| Formula | Space group | Functional | Result |
|---|---|---|---|
| CrH2O6Pu | P-1, no. 2 | r2SCAN shifted to the HSE06 gap | real part of the refractive index at 589 nm with the electric field 59° off the a axis 2.06; principal index of refraction at λ = 589 nm with vibration direction 32° from c 2.70; real part of the refractive index at 589 nm with the electric field 31° off the a axis 3.36 |
| CaMgNp2O8 | Cmmm, no. 65 | r2SCAN shifted to the HSE06 gap | refractive index for 589 nm light polarised parallel to the a-axis 2.19; RI at 589 nm (along b) 1.92; refractive index along the c axis at 589 nm 2.31 |